Computed values

Calculations on an O atom (neighbours Ga at 1.82 Å (which has 4 O), In at 2.11 Å (5 O), In at 2.11 Å (5 O)) in amorphous InGaZnO4 of low density (4.75 g/cm³) (defect-free, quenched sample 5, 1 eV broadening, energy scale calibrated to ZnO's measured peak) with LAK with a full core hole on r2SCAN geometries (remark: not checked against measurements; a learned potential made the glass) yield an O K-edge σ_abs at peak 1 of 4 of 1.01 Mb, a maximum cross-section σ_max of O K-edge absorption peak 2 of 4 of 0.75 Mb, an O K-edge XANES peak cross-section (peak 3 of 4) of 0.48 Mb and an O K-edge absorption cross section at the 4th of 4 peaks of 0.38 Mb.
Calculations on an O atom (neighbours Ga at 1.82 Å (which has 5 O), Ga at 1.91 Å (6 O), In at 2.15 Å (6 O)) in amorphous In-Ga oxide (In:Ga = 2:1) (defect-free, quenched sample 3, 1 eV broadening, energy scale calibrated to ZnO's measured peak) with LAK with a full core hole on r2SCAN geometries (remark: not checked against measurements; a learned potential made the glass) yield an O K-edge σ_abs at peak 1 of 2 of 0.93 Mb and a maximum cross-section σ_max of O K-edge absorption peak 2 of 2 of 0.85 Mb.